Computed values

| Compound | Symmetry | Theory | Mean distance from the Mo site to its 6 nearest neighbours [Å] |
|---|---|---|---|
| NbMoO4 | Cm | PBE+D3(BJ) | 2.038 |